First-principles data

With a collision-limit estimate on CCSD(T)//PBE0-D3(BJ) with Lindemann falloff, we obtain for the gas-phase reaction Ti(N(CH3)2)2Cl2 → Ti(N(CH3)2)Cl2 + N(CH3)2 (remark: not checked against measurements) a log10 of an upper bound on the rate constant in s⁻¹ (300 °C, in 100 Pa of N2) of -10.6.

Calculations on the reaction SiH2(OH)-Si(OH)3 + HF (Si-Si cleavage, aqueous, Si cluster model) (3 further explicit waters, etchant at 1 mol/L, associative path) with ωB97M-V/SMD//B3LYP-D4 (remark: this method missed its lab check) yield an electronic energy of the reactant complex relative to the separated reactants of -46.3 kJ/mol, an electronic energy of the first transition state relative to the separated reactants (Si-F forms and 2 H transfers) of 12.5 kJ/mol, an electronic energy of the first intermediate relative to the separated reactants (adduct) of -17.4 kJ/mol, an electronic energy of the second transition state relative to the separated reactants (Si-Si breaks) of 18.4 kJ/mol, an electronic energy of the second intermediate relative to the separated reactants (with the bond broken and a new group on the center) of 7.0 kJ/mol and an electronic energy of the third transition state relative to the separated reactants (3 H transfers) of 14.9 kJ/mol.

With r2SCAN+rVV10, we obtain for layered hexagonal (held flat) Al0.75Sc0.25N with P on 8.33% of the anion sites (stress-free, one quasi-random Al36Sc12P4N44 cell) a mean Bader charge of Al of 2.50 e, a mean Bader charge of Sc of 1.85 e, a mean Bader charge of N of -2.36 e and a mean Bader charge of P of -2.09 e.

With harmonic transition-state theory on optB88-vdW//rev-vdW-DF2, we obtain for the elementary step CHCHC* + * → CHCC* + H* on Al3Ta(110) with Al termination (remark: the same calculation in rev-vdW-DF2 missed its lab check on barriers) a log10 of the forward rate constant in s⁻¹ (200 °C) of -3.6, a log10 of the forward rate constant in s⁻¹ (300 °C) of -0.7, a log10 of the forward rate constant in s⁻¹ (400 °C) of 1.4 and a log10 of the backward rate constant in s⁻¹ (300 °C, per site at unit coverages) of 1.1.